Computed values

[vdW-DF2] AlBiS (Cmc2_1, No. 36): density of states within about 0.2 eV of the Fermi level = 0.140 states/eV per atom
[DFT (r2SCAN)] LaNbB4 (P6/mmm, No. 191): density of states within about 0.2 eV of the Fermi level = 0.153 states/eV per atom, shear modulus (Hill average) = 199.9 GPa, Young's modulus (Hill average) = 449.2 GPa, elastic constant C11 = 488.2 GPa, elastic constant C12 = 16.62 GPa, elastic constant C13 = 97.47 GPa